With DFT (r2SCAN), we obtain for antipolar orthorhombic (Pbca) ZrO2 doped with 3.12 cat.% Ca, charge-compensated by oxygen vacancies on 1.56% of the O sites (clamped to the polar phase's (111) plane at +2% biaxial strain, in its own lowest orientation, one quasi-random Zr31CaO63 cell) (remark: not checked against measurements) a shortest edge of the pseudocubic cell of 5.109 Å, a middle edge of the pseudocubic cell of 5.153 Å and a longest edge of the pseudocubic cell of 5.326 Å.
Calculations on antipolar orthorhombic (Pbca) Hf0.5Zr0.5O2 doped with 3.12 cat.% Ce (stress-free, one quasi-random Zr16Hf15CeO64 cell) with DFT (PBEsol) yield a shortest edge of the pseudocubic cell of 5.022 Å, a middle edge of the pseudocubic cell of 5.072 Å and a longest edge of the pseudocubic cell of 5.242 Å.